Computed values

At the RPBE//rev-vdW-DF2 level, the reaction Ni(iPr-amd)2* → Ni(CH3CH(CH2)NC(CH3)NCH(CH3)CH3)(iPr-amd)* + H* on Al/Ni-terminated NiAl(110) precovered with 1.8 CH3CH(CH2)CH3 per nm² (1.64 nm² cell, iPr-amd: N,N'-diisopropylacetamidinate) (remark: any barrier to entering the layer is left out) shows an apparent activation energy relative to the gas-phase reactant of 3.64 eV. According to r²SCAN+rVV10//rev-vdW-DF2, the reaction Mo(PhEt)2* → Mo(PhEt)* + PhEt* on Mo(110) precovered with 9.1 O per nm² (1.75 nm² cell, PhEt: ethylbenzene) (remark: the same calculation in rev-vdW-DF2 missed its lab check on clean surfaces' barriers; the path may rise further; any barrier to entering the layer is left out; only an estimate, as no saddle converged) has an apparent activation energy relative to the gas-phase reactant of -1.21 eV. At the optB88-vdW//rev-vdW-DF2 level, the cleavage reaction H<sub>2</sub>O<sub>2</sub>(a) → 2 OH(a) on the PF<sub>3</sub>-covered Ir(111) facet (2.9 PF<sub>3</sub> per square nanometre) (lateral cell area: 1.03 nm²) (remark: the same calculation in rev-vdW-DF2 missed its lab check on clean surfaces' barriers; any barrier to entering the layer is left out) shows an apparent activation energy relative to the gas-phase reactant of -0.70 eV. According to RPBE//rev-vdW-DF2, the formation of SiH<sub>2</sub>Cl* and Cl* from SiH<sub>2</sub>Cl<sub>2</sub>* on the Ni/Si-terminated NiSi(111) slab with CH<sub>2</sub>CHCH<sub>2</sub> preadsorbed at a surface density of 1.7 nm⁻² (lateral cell area: 1.16 nm²) (remark: any barrier to entering the layer is left out; the saddle is mainly another motion than the bond's breaking) has an apparent activation energy relative to the gas-phase reactant of 0.59 eV.